Calculated properties

At the hybrid DFT (HSE06) level, Bi2OSe2 [P4/nmm, tetragonal] shows a calculated bandgap of 1.1 eV. Measurements on Na2ZnSnS4 (tetragonal, I-4) find a band gap of 3.1 eV. According to hybrid DFT (HSE06), Na2ZnSnS4 [Pc, monoclinic] has a calculated bandgap of 3.2 eV. According to r²SCAN+rVV10, ZrB4 [P4/mbm, tetragonal] (no spin) has a calculated bandgap of 0.0 eV. Experiment gives AgAlGeSe4 (phase not stated) an optical gap of 2.02 eV (298 K). According to hybrid DFT (HSE06), AgAlGeSe4 [I-4] has a calculated bandgap of 1.4 eV.